Q: What does GGA-PBEsol give for W3MoO12 (space group Pmm2) (-3% uniaxial strain along [001])?
A: The unit-cell edge length a is 5.349 Å, the lattice parameter b is 10.70 Å, the c-axis lattice parameter is 3.819 Å, the crystallographic density Dx is 6.376 g cm⁻³, the mean nearest-neighbor separation is 1.835 Å and the minimum distance from Mo to its nearest neighbors is 1.725 Å.

Q: What does GGA-PBE give for Ti3Pd4NiSi8 (space group Pm) (-0.5% uniaxial strain along [100])?
A: The unit-cell edge length a is 4.902 Å, the lattice parameter b is 3.587 Å, the c-axis lattice parameter is 13.45 Å, the crystallographic density Dx is 6.043 g cm⁻³, the mean nearest-neighbor separation is 2.436 Å and the minimum distance from Si to its nearest neighbors is 2.349 Å.